Relaxed structures from a DFT study of interstitial H at the P core of the 30° Shockley partial in GaP (F-43m)

They can include metastable forms and reference structures, such as a clean host or a free molecule. Learned potentials proposed many of the starting structures, and made any amorphous part.

The defect in the dipole's cell (Ga288HP288, charge -1), relaxed in r2SCAN:
577
Lattice="20.6184 -18.908 0.9328 19.5518 18.908 -0.8187 0 0 15.4207" pbc="T T T"
P 12.018 9.047 -0.345
Ga 27.627 9.851 -0.279
P 16.534 5.896 -0.177
Ga 25.444 6.681 -0.198
P 18.744 9.036 -0.157
P 25.417 9.039 -0.202
Ga 14.263 9.826 -0.224
Ga 20.972 9.821 -0.151
P 14.288 12.192 -0.198
P 21.072 2.744 -0.068
Ga 16.59 3.535 -0.113
Ga 23.288 3.533 -0.093
P 23.226 5.892 -0.146
Ga 18.765 6.675 -0.145
P 20.979 12.182 -0.116
Ga 16.531 12.971 -0.125
Ga 23.204 12.971 -0.146
P 23.242 15.332 -0.071
Ga 14.53 0.389 0.037
Ga 21.18 0.386 0.043
P 16.593 15.332 -0.04
Ga 18.835 16.132 -0.013
P 12.339 -0.417 0.097
Ga 25.828 -2.746 0.228
Ga 12.444 -2.772 0.259
P 28.17 -6.672 0.388
Ga 10.288 -5.943 0.424
P 10.259 -3.602 0.404
P 30.427 -3.449 0.387
Ga 30.409 -5.836 0.48
P 8.068 -6.715 0.568
Ga 5.91 -2.774 0.687
Ga 32.695 -2.701 0.827
H 8.908 -0.556 0.75
P 6.044 -0.401 0.838
Ga 3.857 0.406 0.913
P 39.63 -0.408 1.074
Ga 37.433 0.397 1.126
P 32.867 -0.355 1.23
P 4.076 2.767 1.158
Ga 6.345 3.535 1.225
P 6.392 5.902 1.324
Ga 33.166 3.603 1.441
P 33.203 5.952 1.475
Ga 8.646 6.658 1.496
P 10.976 2.704 1.635
P 30.953 2.888 1.607
Ga 28.761 6.738 1.608
P 28.744 9.085 1.627
Ga 10.896 9.86 1.558
Ga 13.206 3.53 1.731
P 13.162 5.894 1.658
P 26.562 5.906 1.721
Ga 15.4 6.678 1.737
P 15.388 9.041 1.716
Ga 24.302 9.813 1.736
P 17.721 2.747 1.836
P 24.407 2.749 1.837
Ga 19.945 3.529 1.847
Ga 26.616 3.543 1.774
P 19.885 5.888 1.791
Ga 22.109 6.671 1.782
P 22.08 9.029 1.773
Ga 17.625 9.823 1.769
P 17.642 12.185 1.804
P 24.293 12.167 1.769
Ga 19.875 12.973 1.821
P 28.887 -0.391 1.88
Ga 24.536 0.389 1.934
P 19.929 15.335 1.903
Ga 22.162 16.137 1.883
P 15.622 -0.396 2.004
P 22.325 -0.403 1.969
Ga 11.285 0.386 2.034
Ga 17.838 0.39 1.974
P 18.011 -16.142 2.123
Ga 20.236 -15.345 2.094
P 20.234 -3.544 2.102
Ga 15.759 -2.753 2.118
Ga 22.458 -2.76 2.106
P 9.171 -0.587 2.144
P 20.299 -12.983 2.167
Ga 15.866 -12.18 2.22
Ga 22.531 -12.197 2.18
P 15.87 -9.825 2.24
P 22.553 -9.835 2.204
Ga 24.789 -9.055 2.248
Ga 18.09 -9.043 2.201
P 18.069 -6.685 2.181
P 24.781 -6.691 2.219
Ga 13.603 -5.905 2.248
Ga 20.291 -5.902 2.169
P 13.551 -3.547 2.195
P 26.974 -3.537 2.197
Ga 29.206 -2.709 2.237
Ga 30.939 0.629 2.24
Ga 27.016 -5.898 2.288
P 29.283 -9.866 2.392
Ga 11.412 -9.044 2.352
P 11.386 -6.687 2.362
P 31.535 -6.666 2.442
Ga 9.18 -2.913 2.391
Ga 6.955 -5.963 2.52
P 6.961 -3.619 2.587
Ga 33.787 -5.91 2.652
P 33.839 -3.548 2.736
Ga 36.106 -2.778 2.829
P 2.769 -0.401 2.848
Ga 7.147 0.412 2.814
Ga 0.56 0.4 2.91
P 36.334 -0.419 3.033
Ga 34.143 0.361 3.128
P 7.475 2.739 3.177
P 34.25 2.752 3.325
Ga 32.096 6.732 3.415
Ga 9.768 3.446 3.489
Ga 29.887 3.7 3.545
P 9.772 5.839 3.464
P 29.859 6.023 3.536
P 12.016 9.044 3.513
Ga 12.011 6.663 3.561
Ga 14.259 9.828 3.632
Ga 27.634 9.835 3.579
P 14.352 2.74 3.7
P 27.728 2.759 3.694
Ga 16.586 3.529 3.746
P 16.529 5.89 3.68
P 23.23 5.891 3.707
Ga 18.762 6.672 3.712
Ga 25.448 6.683 3.655
P 18.742 9.033 3.698
P 25.418 9.039 3.654
Ga 20.971 9.819 3.705
P 14.281 12.197 3.66
P 20.979 12.18 3.74
Ga 16.524 12.972 3.734
Ga 23.205 12.968 3.715
Ga 27.803 0.376 3.823
P 21.075 2.744 3.782
Ga 23.289 3.531 3.759
P 16.58 15.334 3.824
P 23.247 15.332 3.791
Ga 18.822 16.133 3.844
P 18.995 -0.401 3.895
P 25.608 -0.405 3.899
Ga 14.496 0.388 3.933
Ga 21.204 0.386 3.882
P 21.34 -16.139 4.013
Ga 23.582 -15.346 4.025
P 16.895 -3.546 4.04
Ga 19.109 -2.758 4.016
P 12.272 -0.415 4.048
Ga 16.905 -15.349 4.066
P 16.965 -12.984 4.131
P 23.646 -12.983 4.108
Ga 19.187 -12.196 4.101
P 19.203 -9.834 4.125
Ga 21.431 -9.05 4.127
P 21.414 -6.689 4.105
Ga 16.95 -5.903 4.106
Ga 23.646 -5.91 4.131
P 23.59 -3.55 4.056
Ga 12.446 -2.773 4.132
Ga 25.819 -2.755 4.09
Ga 25.89 -12.204 4.174
P 12.542 -9.832 4.249
P 25.919 -9.834 4.19
Ga 14.758 -9.046 4.175
P 14.735 -6.692 4.159
P 28.173 -6.668 4.242
P 30.44 -3.445 4.237
Ga 28.163 -9.048 4.293
Ga 10.276 -5.927 4.322
Ga 30.414 -5.833 4.332
P 8.066 -6.724 4.431
P 10.245 -3.559 4.361
Ga 5.923 -2.794 4.56
Ga 32.73 -2.733 4.668
P 6.104 -0.424 4.739
Ga 31.005 0.627 4.72
Ga 3.893 0.401 4.792
P 39.593 -0.405 4.929
Ga 37.389 0.398 4.999
P 4.08 2.765 5.019
P 33.053 -0.412 5.073
Ga 6.338 3.545 5.096
P 6.391 5.909 5.181
Ga 33.186 3.609 5.271
P 33.21 5.955 5.321
P 30.988 2.872 5.423
Ga 8.644 6.663 5.355
Ga 10.895 9.862 5.413
P 10.94 2.668 5.508
P 13.15 5.873 5.517
Ga 28.756 6.737 5.49
P 28.745 9.078 5.495
Ga 13.191 3.501 5.595
Ga 26.607 3.544 5.611
P 19.889 5.889 5.644
P 26.557 5.905 5.577
Ga 15.392 6.666 5.592
Ga 22.112 6.671 5.635
P 15.383 9.032 5.57
P 22.081 9.028 5.628
Ga 17.621 9.815 5.623
Ga 24.302 9.81 5.593
P 24.292 12.164 5.63
P 29.063 -0.34 5.726
P 17.733 2.747 5.688
P 24.4 2.747 5.693
Ga 19.954 3.531 5.7
P 17.639 12.177 5.656
Ga 19.87 12.968 5.676
Ga 22.148 16.135 5.737
P 15.692 -0.407 5.827
P 22.305 -0.406 5.833
Ga 17.888 0.391 5.808
Ga 24.505 0.388 5.811
P 19.92 15.33 5.753
P 18 -16.141 5.981
Ga 20.229 -15.344 5.95
P 20.295 -12.982 6.022
Ga 22.528 -12.194 6.035
P 18.069 -6.686 6.036
Ga 20.291 -5.904 6.024
P 13.586 -3.572 6.035
P 20.233 -3.546 5.957
P 26.996 -3.518 6.049
Ga 15.787 -2.766 5.965
Ga 22.454 -2.763 5.963
Ga 11.176 0.354 6.038
Ga 15.871 -12.179 6.071
P 15.872 -9.825 6.094
P 22.553 -9.83 6.059
Ga 18.091 -9.043 6.055
Ga 24.791 -9.049 6.107
P 24.787 -6.683 6.075
Ga 13.624 -5.929 6.095
Ga 27.025 -5.885 6.143
Ga 29.234 -2.677 6.086
P 29.282 -9.863 6.247
Ga 11.427 -9.092 6.192
P 11.421 -6.751 6.191
P 31.531 -6.665 6.299
Ga 6.956 -5.97 6.384
Ga 9.162 -2.894 6.384
Ga 33.782 -5.908 6.516
P 6.951 -3.626 6.471
P 33.825 -3.544 6.613
Ga 36.086 -2.765 6.692
P 2.738 -0.402 6.684
Ga 0.544 0.404 6.742
Ga 7.075 0.401 6.752
P 36.263 -0.4 6.919
Ga 34.054 0.423 7.044
P 7.46 2.735 7.037
P 9.161 -0.604 7.081
P 34.234 2.788 7.19
P 9.767 5.844 7.32
Ga 32.096 6.711 7.272
Ga 9.759 3.456 7.358
Ga 29.893 3.591 7.381
P 29.876 5.947 7.384
Ga 12.009 6.664 7.417
P 12.015 9.044 7.366
Ga 27.626 9.832 7.436
P 27.709 2.772 7.541
P 16.536 5.896 7.534
Ga 25.443 6.674 7.513
P 25.415 9.03 7.51
Ga 14.259 9.823 7.486
P 14.284 12.189 7.512
Ga 27.877 0.42 7.618
P 14.376 2.74 7.551
P 21.076 2.743 7.64
Ga 16.6 3.538 7.596
Ga 23.29 3.532 7.616
P 23.226 5.89 7.564
Ga 18.767 6.675 7.566
P 18.741 9.034 7.554
Ga 20.969 9.817 7.561
P 20.971 12.176 7.596
Ga 16.526 12.969 7.585
Ga 23.194 12.963 7.572
P 23.215 15.321 7.648
P 25.663 -0.393 7.728
Ga 21.195 0.385 7.748
P 16.584 15.33 7.669
Ga 18.822 16.132 7.696
P 12.477 -0.449 7.835
P 18.99 -0.401 7.761
Ga 14.632 0.392 7.751
P 21.336 -16.137 7.866
Ga 16.902 -15.343 7.927
Ga 23.577 -15.343 7.883
P 16.901 -3.549 7.901
P 23.596 -3.543 7.91
Ga 19.112 -2.758 7.874
Ga 25.827 -2.747 7.938
P 16.962 -12.979 7.989
P 23.644 -12.98 7.962
Ga 19.185 -12.193 7.957
Ga 25.89 -12.209 8.037
P 19.202 -9.831 7.981
P 25.917 -9.838 8.048
Ga 14.756 -9.056 8.033
Ga 21.431 -9.047 7.982
P 14.737 -6.701 8.019
P 21.416 -6.686 7.96
Ga 16.952 -5.907 7.964
Ga 23.648 -5.904 7.986
Ga 12.497 -2.816 7.977
P 12.541 -9.849 8.11
Ga 28.16 -9.049 8.149
P 28.169 -6.669 8.099
P 30.426 -3.447 8.098
Ga 10.323 -6.066 8.152
Ga 30.409 -5.834 8.19
P 10.352 -3.754 8.165
P 8.074 -6.737 8.287
Ga 5.872 -2.783 8.421
Ga 32.695 -2.7 8.536
P 5.917 -0.413 8.603
Ga 3.764 0.418 8.662
P 39.607 -0.407 8.771
Ga 37.416 0.399 8.828
P 32.869 -0.354 8.939
P 4.06 2.77 8.881
Ga 6.339 3.523 8.967
P 6.388 5.894 9.044
Ga 33.166 3.603 9.153
P 33.202 5.951 9.189
Ga 8.641 6.659 9.215
P 10.991 2.689 9.339
P 30.953 2.887 9.319
Ga 28.76 6.727 9.319
P 28.748 9.07 9.34
Ga 10.894 9.86 9.268
P 9.225 -0.616 9.364
Ga 13.217 3.525 9.443
P 13.164 5.89 9.367
P 26.561 5.9 9.433
Ga 15.402 6.677 9.447
P 15.387 9.04 9.426
Ga 24.305 9.817 9.447
P 17.734 2.749 9.545
P 24.407 2.747 9.549
Ga 26.615 3.539 9.486
P 19.89 5.892 9.5
Ga 22.113 6.674 9.492
P 22.084 9.032 9.484
Ga 17.622 9.821 9.479
P 17.635 12.182 9.514
P 24.302 12.172 9.479
Ga 19.866 12.969 9.533
P 28.887 -0.39 9.592
Ga 24.535 0.388 9.647
Ga 19.954 3.533 9.556
P 19.907 15.329 9.614
Ga 22.131 16.133 9.598
P 15.697 -0.404 9.708
P 22.325 -0.403 9.684
Ga 11.323 0.359 9.7
Ga 17.89 0.393 9.683
P 18.004 -16.14 9.833
Ga 20.228 -15.341 9.805
P 20.236 -3.543 9.816
Ga 15.793 -2.763 9.826
Ga 22.458 -2.76 9.819
P 20.294 -12.98 9.877
Ga 15.865 -12.182 9.932
Ga 22.526 -12.194 9.891
P 22.55 -9.832 9.915
Ga 18.09 -9.044 9.913
P 18.069 -6.685 9.895
P 24.779 -6.689 9.932
Ga 20.292 -5.902 9.881
P 13.598 -3.576 9.907
P 26.973 -3.535 9.908
Ga 29.205 -2.709 9.948
P 15.87 -9.826 9.955
Ga 24.787 -9.053 9.963
Ga 13.626 -5.932 9.957
Ga 27.015 -5.897 10
Ga 9.213 -2.906 10.035
Ga 30.94 0.629 9.951
P 29.28 -9.865 10.103
Ga 11.433 -9.104 10.064
P 11.431 -6.77 10.074
P 31.533 -6.666 10.152
Ga 6.966 -5.948 10.232
P 6.981 -3.599 10.294
Ga 33.785 -5.91 10.362
P 33.837 -3.548 10.446
Ga 36.102 -2.777 10.54
Ga 7.23 0.342 10.465
P 2.675 -0.406 10.562
Ga 0.496 0.407 10.621
P 36.333 -0.418 10.745
Ga 34.142 0.362 10.841
P 7.514 2.688 10.877
P 34.247 2.753 11.039
Ga 32.099 6.726 11.138
Ga 9.794 3.439 11.203
P 9.778 5.834 11.168
P 29.86 6.021 11.25
P 12.017 9.046 11.221
Ga 29.887 3.698 11.258
Ga 12.014 6.665 11.269
Ga 14.259 9.829 11.342
Ga 27.634 9.837 11.285
P 14.37 2.745 11.406
P 27.728 2.758 11.407
P 16.536 5.895 11.389
P 23.231 5.891 11.418
Ga 18.766 6.675 11.421
Ga 25.448 6.683 11.366
P 18.744 9.035 11.408
P 25.419 9.039 11.363
Ga 20.972 9.82 11.415
P 14.279 12.197 11.37
P 20.979 12.18 11.448
Ga 16.522 12.973 11.445
Ga 23.203 12.972 11.421
Ga 27.802 0.375 11.536
P 21.076 2.745 11.495
Ga 16.596 3.535 11.452
Ga 23.289 3.532 11.471
P 16.575 15.334 11.536
P 23.241 15.33 11.489
P 19 -0.399 11.623
P 25.606 -0.404 11.613
Ga 14.545 0.389 11.599
Ga 21.207 0.387 11.602
Ga 18.815 16.133 11.559
P 21.325 -16.136 11.725
Ga 23.569 -15.339 11.743
Ga 19.112 -2.756 11.734
P 12.357 -0.421 11.674
Ga 16.902 -15.348 11.779
P 16.962 -12.983 11.845
P 23.64 -12.978 11.82
Ga 19.185 -12.194 11.814
P 19.2 -9.832 11.839
Ga 21.428 -9.048 11.839
P 21.412 -6.688 11.818
Ga 16.953 -5.902 11.824
Ga 23.644 -5.907 11.844
P 16.901 -3.545 11.764
P 23.589 -3.548 11.77
Ga 12.46 -2.781 11.813
Ga 25.818 -2.755 11.802
Ga 25.889 -12.21 11.893
P 25.918 -9.838 11.903
Ga 14.759 -9.047 11.894
P 14.739 -6.693 11.883
P 30.44 -3.445 11.948
P 12.546 -9.84 11.982
Ga 28.161 -9.048 12.005
P 28.172 -6.668 11.953
Ga 10.302 -5.965 11.985
Ga 30.413 -5.833 12.043
P 10.286 -3.626 11.977
P 8.077 -6.724 12.134
Ga 5.908 -2.765 12.258
Ga 32.73 -2.733 12.38
P 6.016 -0.4 12.379
Ga 31.007 0.626 12.433
Ga 3.837 0.401 12.463
P 39.577 -0.406 12.656
Ga 37.378 0.397 12.72
P 4.076 2.761 12.721
P 33.056 -0.413 12.787
Ga 6.358 3.5 12.796
P 6.398 5.88 12.886
Ga 33.186 3.61 12.988
P 33.21 5.957 13.044
P 30.988 2.871 13.136
Ga 8.647 6.653 13.06
Ga 10.895 9.86 13.123
P 10.984 2.691 13.197
P 13.164 5.89 13.223
Ga 28.756 6.743 13.201
P 28.744 9.086 13.205
P 9.078 -0.554 13.282
Ga 13.205 3.523 13.297
Ga 26.607 3.547 13.322
P 26.558 5.908 13.288
Ga 15.4 6.677 13.301
Ga 22.112 6.674 13.346
P 15.389 9.041 13.279
P 22.084 9.032 13.338
Ga 17.625 9.821 13.333
Ga 24.305 9.818 13.301
P 24.3 12.173 13.332
P 29.064 -0.341 13.437
P 17.729 2.749 13.401
P 24.4 2.748 13.405
Ga 19.951 3.531 13.412
P 19.889 5.891 13.355
P 17.643 12.182 13.366
Ga 19.874 12.971 13.385
Ga 22.157 16.136 13.441
P 15.66 -0.398 13.549
Ga 17.865 0.392 13.53
Ga 24.504 0.389 13.526
P 19.927 15.332 13.463
P 22.302 -0.405 13.553
Ga 11.163 0.341 13.569
P 17.996 -16.141 13.693
Ga 20.223 -15.343 13.664
P 20.293 -12.981 13.734
Ga 22.526 -12.192 13.748
Ga 20.289 -5.902 13.739
P 20.23 -3.544 13.676
Ga 15.77 -2.756 13.679
Ga 22.452 -2.761 13.678
Ga 15.87 -12.177 13.787
P 15.871 -9.822 13.813
P 22.552 -9.829 13.77
Ga 18.09 -9.041 13.771
Ga 24.791 -9.048 13.816
P 18.066 -6.683 13.755
P 24.787 -6.683 13.785
Ga 13.612 -5.909 13.809
P 13.566 -3.552 13.752
P 26.996 -3.519 13.76
Ga 29.234 -2.677 13.797
Ga 11.42 -9.064 13.915
P 11.406 -6.718 13.911
Ga 27.026 -5.886 13.853
Ga 9.165 -2.776 13.899
P 29.282 -9.87 13.956
P 31.531 -6.666 14.009
Ga 6.962 -5.942 14.08
P 6.975 -3.6 14.147
Ga 33.782 -5.908 14.228
P 33.826 -3.545 14.325
Ga 7.226 0.365 14.332
Ga 36.088 -2.766 14.407
P 2.747 -0.402 14.394
Ga 0.554 0.402 14.462
P 36.265 -0.402 14.641
P 7.492 2.713 14.744
Ga 34.056 0.421 14.761
P 34.236 2.785 14.904
Ga 9.774 3.45 15.041
P 9.777 5.842 15.026
Ga 32.091 6.729 14.989
Ga 29.893 3.596 15.092
P 29.875 5.953 15.095
Ga 12.014 6.668 15.122
Ga 27.879 0.422 15.328
P 14.363 2.745 15.261
P 27.71 2.775 15.252
P 25.666 -0.392 15.439
P 18.968 -0.399 15.481
P 21.34 -16.138 15.574
Ga 16.904 -15.344 15.64
Ga 23.583 -15.344 15.585
P 16.882 -3.54 15.618
P 23.598 -3.543 15.621
Ga 19.098 -2.756 15.589
P 16.964 -12.981 15.701
P 23.647 -12.982 15.671
Ga 19.187 -12.194 15.67
Ga 25.895 -12.214 15.734
P 19.204 -9.832 15.693
Ga 14.749 -9.042 15.747
Ga 21.432 -9.047 15.694
P 14.723 -6.684 15.736
P 21.418 -6.686 15.672
Ga 16.941 -5.899 15.679
Ga 23.649 -5.904 15.696
P 12.531 -9.824 15.833
P 25.92 -9.842 15.753
Ga 28.162 -9.052 15.857
